PBE+D3(BJ) predicts that Al1 As3 B2 (P-3m1) has a cell volume per atom of 16 Å3/atom.